Computed values

Within DFT (r2SCAN), the neutral C_N defect in Ta2CN (P-6m2) (pure-element reservoirs, 32-atom supercell) is found to have an E_f of 2.1 eV.
Within DFT (r2SCAN), Zr2VPt (P4/mmm) is found to have a DOS near E_F (about ±0.4 eV) of 1.022 states/eV per atom.
The Mo_Sb defect (site 1 of 3) in SbTe (P-3m1) (1-in-18 replacement) was studied in r2SCAN+D3(BJ), where its cell spin magnetic moment equals 3 Bohr magnetons and its largest local spin magnetic moment μ_spin equals 2.327 Bohr magnetons.
The (010) surface of LaYPt2 (Amm2) (3.8 Å thick film) was studied in HISS, where its work function equals 2.6 eV.